Computed values

monolayer of MoS2, then modified (S replaced by 2 O: 2.9 per nm²), recoil ejection of MoO from the surface, MoO given 9.188 eV along the outward surface normal as one unit, bound to the surface by 1 Mo-S and 3 Mo-O bonds, Mo 1.53 Å beneath the top atom, 1.40 nm² cell, T = 0 K, one MD run by r2SCAN molecular dynamics => increase in potential energy at t = 148.9 fs 6.41 eV, increase in potential energy at t = 184.9 fs 6.61 eV, increase in potential energy at t = 232.89 fs 6.73 eV, increase in potential energy at t = 274.89 fs 6.69 eV
fluorinated monoclinic HfO2 (-111) with 18.3 fluorine atoms per square nanometre, after 2.3 replacements per square nanometre of an O atom by 2 fluorine atoms, one impact of a neutral 25 eV Ar atom, normal incidence, impact parameters 1.32 Å to F (1.0 Å above the surface) and 0.56 Å to Hf (0.5 Å below), slab at 0 K, depth measured from the topmost host atom, positive inward by r2SCAN molecular dynamics (remark: the total energy wasn't well conserved; one trajectory, not a mean) => increase in potential energy at t = 532.6 fs 5.26 eV